Computed values

ScZr3Ru4 (No. 166), point defect Nb_Sc, 1 out of 4
functional: GAM
remark: doubtful: it includes the strain energy of another functional's geometry
substitutional energy: 0.24 eV

TiPt2SSe5 (No. 156), point defect V_Se⁰ (site 2 of 5), relative to the pure elements, supercell of 36 atoms
functional: MACE-MPA-0 (machine-learned potential)
remark: doubtful: it includes the strain energy of another functional's geometry
E_form: 1.48 eV

BaTiSe3 (P3m1), (11-20) surface, 6.8 Å film
functional: hybrid DFT (HSE06)
electron affinity χ: 3.40 eV

NpAs (neptunium arsenide) (No. 225), (001) slab, t_film = 5.7 Å
functional: DFT (LDA)
WF: 4.35 eV

MgPb2Se3 (No. 164), (10-10) slab, t_film = 3.6 Å
functional: SG4
valence band maximum below the vacuum level: 4.57 eV

K2NiF4-type dicalcium silicate (No. 139), (100) slab, t_film = 7.1 Å
functional: SG4
electron affinity χ: 1.27 eV

BaH4O2I2 (C2/c), S substituting for I, 1 in 8
functional: r2SCAN+rVV10
cell spin magnetic moment: 1 Bohr magnetons

TlSbTeO6 (No. 149), (11-20) slab, t_film = 10.6 Å
functional: DFT-PBEsol
electron affinity χ: 5.16 eV

D024 ZrPt3 (P63/mmc), Ta substituting for Zr (site 2 of 2), 1 in 8
functional: TM
remark: doubtful: it includes the strain energy of another functional's geometry
substitutional energy: 1.72 eV

Co8N (No. 225)
functional: r2SCAN+rVV10
average DOS within approximately ±0.4 eV of the Fermi level: 0.828 states/eV per atom
spin polarization near EF: -66.90 %
maximum spin magnetic moment on a single atom: 2.088 Bohr magnetons

Pb2SnSTe2 (P-3m1)
functional: DFT (LDA)
remark: doubtful: the gap is so narrow that the bands may be inverted
hole effective mass (harmonic mean over directions): 0.091 mₑ

Ti5TaRu6 (Immm), neutral Ta-on-Ru antisite (next to 2 Ta and 6 Ti), 24-atom cell, from the pure elements
functional: r2SCAN+rVV10
E_form: 1.67 eV